Calculated properties

tetragonal CoPrGe in #129, (100) face, 4.1 Å film by MACE-MPA-0 (machine-learned potential) -> E_surf 1.11 J m⁻²
PtNi2 in Cmcm, (001) surface, 9.2 Å film by PBEsol -> E_surf 2.51 J m⁻²
tetragonal GaPdRuHf in #119, (100) face, 6.3 Å film by optB88-vdW (remark: doubtful: it includes the strain energy of another functional's geometry) -> E_surf 2.01 J m⁻²
Rb2MgCl2Br2 in I4/mmm, (100) surface, 10.0 Å film by r2SCAN -> E_surf 0.23 J m⁻²
In3Al2P5 in C2/m, (010) surface, 7.5 Å film by r2SCAN+SOC (remark: doubtful: it includes the strain energy of another functional's geometry) -> E_surf 0.67 J m⁻²
tetragonal ordered Ti2Ge0.5Si0.5 in #124, (101) face, 7.7 Å film by r2SCAN+SOC (remark: doubtful: it includes the strain energy of another functional's geometry) -> E_surf 2.11 J m⁻²
rhombohedral silver aluminum diselenide (AgAlSe2) in #166, (10-10) face, 6.4 Å film by TPSS (remark: doubtful: it includes the strain energy of another functional's geometry) -> E_surf 0.17 J m⁻²
Bi3AsSe2 in C2/c, (010) surface, 20.7 Å film by PET-OMat-S (machine-learned potential) -> E_surf 0.21 J m⁻²
rhombohedral Ni4Co3Fe in #160, (11-20) face, 4.9 Å film by PBEsol -> E_surf 2.76 J m⁻²
Cr5Al in P4/mmm, (101) surface, 8.2 Å film by PBEsol (remark: doubtful) -> E_surf 3.24 J m⁻²
tetragonal Ni2PdTi2 in #127, (100) face, 10.1 Å film by TM (remark: doubtful: it includes the strain energy of another functional's geometry) -> E_surf 2.67 J m⁻²
trigonal Sn6PtSr2 in #164, (10-10) face, 11.6 Å film by PBEsol -> E_surf 0.50 J m⁻²